Calculated properties

[r²SCAN] LiWN2 [P63/mmc]: shear modulus = 92 GPa, Young's modulus = 236 GPa
[r²SCAN] MgPd2Al [I4/mmm]: shear modulus = 45 GPa, Young's modulus = 121 GPa
[r²SCAN] Ba5W4O15 [P-3m1]: shear modulus = 72 GPa, Young's modulus = 185 GPa
[r²SCAN] barium divanadate [P-1]: shear modulus = 21 GPa, Young's modulus = 56 GPa
[r²SCAN] KBa7Bi4Sc4O24 [P-43m]: shear modulus = 84 GPa, Young's modulus = 208 GPa
[r²SCAN+rVV10] K5TlBi4Se2S8 [R-3m]: shear modulus = 23 GPa, Young's modulus = 59 GPa
[PBEsol] hafnium(III) nitride [P63/mmc]: shear modulus = 177 GPa, Young's modulus = 437 GPa [observed: HfN (Fm-3m): shear modulus 141 GPa (isotropic average); HfN (rock salt, Fm-3m): Young's modulus 498 GPa (orientation average from single-crystal elastic constants)]
[r²SCAN+D4] AgMo6Te6 [C2/m]: shear modulus = 17 GPa, Young's modulus = 43 GPa